First-principles data

1. monoclinic Zr4Co4ZnAg (C2/m, monoclinic): HISS computed band gap Eg 0.0 eV
2. orthorhombic Ca2SnO4 (Pbam, orthorhombic), under biaxial strain of +1.5% in the (001) plane: DFT-PBEsol energy relative to the unstrained structure 4.533 meV per atom, mean in-plane stress σ∥ (positive = tensile) 3.682 GPa
3. hexagonal TiNb2 (P63/mmc, hexagonal): vdW-DF-cx (remark: doubtful: the cell and its end members may not have kept one structure) alloy formation energy referenced to the P6/mmm phases of titanium and niobium 1.948 meV per atom
4. tetragonal Pd5GeSi4 (P4/mmm, tetragonal), at the lattice parameters of Ru5GeSi4: DFT-r2SCAN ρ(300 K) 13 μΩ cm
5. tetragonal Mg6NiPtPd4 (I4/mmm, tetragonal), +0.8% uniaxial deformation along [001]: PBEsol+DMFT largest screened d-shell local moment in the paramagnetic phase 0.064 μB, highest instantaneous on-site magnetic moment of the d electrons 0.876 μB, mass enhancement factor 1.079
6. hexagonal TiSiC2 (P63mc, hexagonal): DFT-PBEsol cell volume per atom 12 Å³ per atom
7. rhombohedral In2Al3P3As2 (R3m, rhombohedral): PET-OMAD-S (machine-learned potential) elastic stiffness c44 28.56 GPa, Voigt-Reuss-Hill Poisson ratio ν_VRH 0.293, estimated Vickers hardness (empirical correlation) 5.014 GPa, polycrystalline longitudinal sound velocity 5.365 km/s, polycrystalline shear wave velocity 2.904 km/s, Debye temperature (elastic) 337.6 K
8. tetragonal LiZrBi (P4/nmm, tetragonal): DFT-HSE06 heat of formation -0.4 eV atom⁻¹
9. triclinic CuAgZnSiSTe3 (P1, triclinic), under biaxial strain of +0.8% in the (001) plane: DFT-r2SCAN (remark: without LO-TO splitting) highest phonon wavenumber at q = 0 (without LO–TO splitting) 422 cm^-1
10. cubic Ta3Ir (Pm-3n, cubic): DFT-HSE06 density of states within about 0.2 eV of the Fermi energy 0.185 states/eV per atom
11. rhombohedral NaGaH (R-3m, rhombohedral): DFT-PBEsol (remark: doubtful; without LO-TO splitting) highest phonon wavenumber at q = 0 (without LO–TO splitting) 1408 cm^-1
12. Ba3Au2Cd2As4 (P-3m1): DFT-r2SCAN D_calc 7.269 g/cm^3, average nearest-neighbor distance ⟨dNN⟩ 2.885 Å, lattice constant a 4.563 Å, c-axis lattice parameter 16.85 Å, ⟨d⟩ from the Cd site to its 4 NNs 2.774 Å